First-principles data

We ran HISS on Sc3InAl2N6 [P3m1] and found that its computed band gap is 2.17 eV.
We ran vdW-DF2 on Mg2Pt3Zn3 [Amm2] (remark: doubtful: this method may have relaxed the cell to another structure than the given one) and found that its volume is 17.4 Å³ per atom.
We ran WC on AuAsTe4 [C2/m] and found that its volume is 26.9 Å³ per atom.
We ran HSE06+D3(BJ) on TiW3S5Te3 [P3m1] (remark: without LO-TO splitting) and found that its top optical phonon is 453 cm⁻¹.
We ran TASK on monoclinic HgTl2PbCl4 (mercury thallium lead chloride) [C2/m] (-3% biaxial strain in the (100) plane, other dimensions held) and found that its computed smallest direct gap is 3.726 eV.
When rhombohedral VWO2 (vanadium tungsten oxide) [R-3m] is calculated with HSE06 hybrid DFT, the lowest optical phonon at the zone centre (negative if imaginary) is 147.7 cm⁻¹.
We ran r2SCAN meta-GGA on HfMoTi2N4 [Pmm2] and found that its electron-phonon coupling constant λ is 0.606 and its electrons' mean free path at 300 K is 3.075 nm.
When triclinic CuGeF6 [P-1] (-1.5% biaxial strain in the (001) plane, other dimensions held) is calculated with r2SCAN meta-GGA, the net moment is 0.12 μB per atom.
We ran MACE-MPA-0 (machine-learned potential) on rhombohedral Ba4N2HCl [R-3m] (remark: without LO-TO splitting) and found that its top optical phonon is 596 cm⁻¹.
When tetragonal MgNb2Si2 (magnesium niobium silicide) [P4/mbm] (on the lattice of MgMo2Si2) is calculated with HSE06 hybrid DFT, the density of states within about 0.2 eV of the Fermi level is 0.454 states/eV per atom.
When tetragonal Gd-Ir-Ga compound GdIr2Ga2 [I4/mmm] (-1% uniaxial strain along [001]) is calculated with MS-B86bl, the density of states within about 0.2 eV of the Fermi level is 0.456 states/eV per atom, the spin polarisation near the Fermi level is -12.11 %, the largest spin moment on one atom is 6.891 μB, the energy relative to the unstrained cell is 0.885 meV/atom and the uniaxial stress, positive in tension is -1.630 GPa.
We ran r2SCAN+rVV10 on SnWSSe3 [P3m1] and found that its density is 7.088 g/cm³, its mean distance to the nearest neighbour is 2.589 Å, its lattice constant a is 3.486 Å, its lattice constant c is 12.72 Å and its mean distance from the Sn site to its 6 nearest neighbours is 2.621 Å.
We ran DFT (PBEsol) on triclinic Ga2AsPSe6Te2 [P1] and found that its density is 5.003 g/cm³, its mean distance to the nearest neighbour is 2.379 Å, its lattice constant a is 6.391 Å, its lattice constant b is 6.692 Å, its lattice constant c is 7.828 Å and its mean distance from P to its 4 nearest neighbours is 2.321 Å.
When tetragonal Au-Ag-In-Sn compound Au2AgIn2Sn [P-4m2] is calculated with DFT (PBEsol), the density of states within about 0.2 eV of the Fermi level is 0.338 states/eV per atom, the shear modulus (Hill average) is 14.44 GPa, the Young's modulus (Hill average) is 40.90 GPa, the elastic constant C11 is 106.7 GPa, the elastic constant C12 is 72.22 GPa and the elastic constant C13 is 69.73 GPa.
When SrTe2 [I4/mcm] is calculated with HSE06 hybrid DFT, the computed band gap is 0.89 eV.
We ran SCAN on cubic Sc-Ag-Sn compound Sc2AgSn [Fm-3m] and found that its density of states within about 0.2 eV of the Fermi level is 0.967 states/eV per atom and its mean Fermi velocity is 2.169 10⁵ m/s.
We ran TPSS on Ta3Sn [Pm-3n] and found that its density of states within about 0.2 eV of the Fermi level is 1.203 states/eV per atom.
We ran PBEsol+SOC on RhNi2Ag3 [P4/mmm] and found that its computed band gap is 0.00 eV.
When cubic Zr3TiC (zirconium titanium carbide) [Pm-3m] is calculated with DFT-LDA, the energy of formation is -0.24 eV per atom.
We ran vdW-DF2 on cubic FeRuRhGe (iron ruthenium rhodium germanide) [F-43m] and found that its density of states within about 0.2 eV of the Fermi level is 0.918 states/eV per atom, its mean Fermi velocity is 1.910 10⁵ m/s, its spin polarisation near the Fermi level is -70.81 % and its largest spin moment on one atom is 3.013 μB.
We ran PET-OMat-S+D3(BJ) (machine-learned potential) on In3GaSe3S [R3m] (at 3 GPa) and found that its volume is 25.2 Å³ per atom.
When Al4PAs3 [Pmm2] is calculated with PET-OMat-S (machine-learned potential), the volume is 22.8 Å³ per atom.
We ran r2SCAN meta-GGA on triclinic Ba4Y3BiO10 (barium yttrium bismuth oxide) [P1] and found that its elastic Debye temperature is 230.8 K.
When orthorhombic tin(IV) oxide (SnO2) [Pbca] (+1.5% biaxial strain in the (001) plane, other dimensions held) is calculated with r2SCAN meta-GGA, the lowest optical phonon at the zone centre (negative if imaginary) is 54.51 cm⁻¹.
When hexagonal CaGe2Si2 [P6_3/mmc] is calculated with PET-OMAD-S (machine-learned potential), the energy of formation is -0.18 eV per atom.
When B2NP [P-4m2] is calculated with DFT (PBEsol) (remark: doubtful), the mean electronic relative permittivity is 8.465, the mean lattice thermal conductivity at 300 K is 96.39 W/(m K), the lattice thermal conductivity across the c axis at 300 K is 105.1 W/(m K), the lattice thermal conductivity along the c axis at 300 K is 79.02 W/(m K), the mean lattice thermal conductivity at 300 K with a single isotope of each element is 102.1 W/(m K) and the long-wavelength refractive index (mean over directions) is 2.909.
We ran r2SCAN meta-GGA on trigonal Ba3SrNb2O9 (barium strontium niobium oxide) [P-3m1] (+3% uniaxial strain along [11-20], other dimensions held) and found that its mean distance to the nearest neighbour is 2.174 Å, its shortest distance from Sr to its first shell of neighbours is 2.399 Å and its longest distance from Sr to its first shell of neighbours is 2.437 Å.
We ran SOGGA11 on PdAuZn [I4mm] and found that its volume is 15.7 Å³ per atom.
When tetragonal La-Pt-Al compound LaPtAl3 [I4mm] (on the lattice of SrPtAl3) is calculated with DFT-LDA, the density of states within about 0.2 eV of the Fermi level is 0.530 states/eV per atom.
When rhombohedral Cd2Zn3Se5 (cadmium zinc selenide) [R3m] is calculated with r2SCAN meta-GGA, the lowest optical phonon at the zone centre (negative if imaginary) is 26.37 cm⁻¹.
We ran DFT-LDA on Cd3Zn3S2Te4 [P3m1] (+1.12% shear strain between [1-100] and [0001]) and found that its energy relative to the unstrained cell is 0.162 meV/atom and its shear stress is 0.172 GPa.
We ran r2SCAN+D3(BJ) on Hf2SiPTe2 [P-4m2] and found that its lattice constant a is 3.636 Å, its lattice constant c is 10.00 Å, its density is 8.431 g/cm³, its mean distance to the nearest neighbour is 2.737 Å and its mean distance from P to its 8 nearest neighbours is 2.637 Å.